Simulation summary

HgTe (P3221), -3.6% uniaxial strain along [0001]
functional: HSE06+BSE
median of the optical transition energies: 3.022 eV

orthorhombic MgGeSe3 (Pnma)
functional: DFT (r2SCAN)
median of the optical transition energies: 1.518 eV

rhombohedral GaAl2B2Sb5 (R3m)
functional: MGGAC
median of the optical transition energies: 4.433 eV

Ca5Bi2O2 (P4/mmm)
functional: SOGGA11
median of the optical transition energies: 3.833 eV

monoclinic ordered In0.5Al0.5Cl3 (C2), uniaxial strain ε = +0.5% along [100]
functional: r2SCAN+D3(BJ)
median of the optical transition energies: 10.09 eV
E(ε) − E(0): 0.046 meV per atom
axial stress under uniaxial loading (tensile positive): 0.242 GPa

cubic MgSe (I-43m)
functional: DFT (r2SCAN)
median of the optical transition energies: 6.923 eV

tetragonal CdGa2Te4 (P-42m)
functional: HSE06+BSE
median of the optical transition energies: 3.787 eV

rhombohedral PbGe3Te4 (R3m)
functional: DFT (r2SCAN)
median of the optical transition energies: 2.369 eV